Simulation summary

1. Ni2Si (space group Pnma), -1.5% biaxial strain in the (001) plane: DFT-PBEsol density of states N(E) averaged over approximately EF ± 0.4 eV 0.417 states/eV per atom, strain energy per atom 5.188 meV/atom, average in-plane stress (σxx + σyy)/2 (tensile > 0) -5.149 GPa
2. hexagonal diamond Si, +1.2% uniaxial strain along [1-100]: CHGNet 0.3.0 (machine-learned potential) lowest zone-center optical phonon frequency (negative if imaginary) 147.4 1/cm
3. CaYGaO4 (space group I4mm), on the lattice of CaYAlO4: DFT-PBE theoretical VBM–CBM gap 3.7 eV
4. HfTiW2Si4 (space group Pmm2): rev-vdW-DF2 atomic volume 16 A^3/atom